First-principles data

Task: estimate the DFT-r2SCAN result for BaCo4Pt2 (P-3) (remark: the magnetic order is undecided).
Answer: total magnetic moment per atom 1.06 μB per atom